Simulation summary

Crystal	Space group	Functional	Weighted mobility of electrons [cm²/Vs]	Electron mobility μn parallel to c (tetragonal, trigonal or hexagonal symmetry) [cm²/Vs]
In2AlP3	I-4m2	PBEsol, with HSE06's band energies	110	1600
tetragonal BCu₂GaSe₄	#82	PBEsol, with HSE06's band energies	91	1400